When the point defect Ta_Nb (site 5 of 5) in ordered NbAs0.5P0.5 (C2, No. 5) (1 in every 16 substituted) is calculated with HSE (remark: doubtful: it includes the strain energy of another functional's geometry), the substitution energy is 0.21 eV.

We ran r²SCAN on Sn2ZnO3 (Pmn2_1, No. 31) and found that its hole mass (harmonic mean over directions) is 0.505 m_e.

When a (10-10)-oriented surface of BaRh2In (R-3m, No. 166) (4.0 Å slab) is calculated with PET-OMAD-S (machine-learned potential), the surface energy is 1.05 J/m2.

We ran GGA-PBEsol on La4YSe5 (I4/mmm, No. 139) and found that its lowest optical phonon at the zone centre (negative if imaginary) is 35.05 cm⁻¹.